Crystal	System	Method	Remark	Result
a-In–Ga–Zn–O with cation ratio In:Ga:Zn = 1:1:4	O atom (bonded to 4 Zn; to 3 Zn without the defect; 3.91 Å from the defect) at an O vacancy with one H 2.9 Å away (charge -1; as H on metal; the missing O was bonded to 4 Zn; the metals nearest to the vacant site are Zn at 1.1 Å, Zn at 1.6 Å, Zn at 2.2 Å, Zn at 3.2 Å and Zn at 3.3 Å)	r2SCAN	such values missed their lab check; a learned potential made the glass; metals trap two of the electrons, and in HSE06 such forms are almost never as stable as charge +1; includes a lasting rearrangement of the glass	quadrupole coupling C_Q of ¹⁷O 1.34 MHz; field-gradient asymmetry η 0.61
aqueous conversion of [MoO(H3SiO4)(OH)2(H2O)2] (octahedral, doublet, ligand bound by 1 O, protonated at O ×3) to [MoO(H3SiO4)(OH)2(H2O)] (trigonal bipyramidal, doublet, ligand bound by 1 O, protonated at O ×3)	balanced by liquid water; ligand, in any protonation state: silicate	ωB97M-V/SMD//B3LYP-D4 with 12 explicit outer waters and a learned potential's vibrations	not checked against measurements; unsure by about 10 kJ/mol	standard Gibbs energy change at 25 °C 8.0 kJ/mol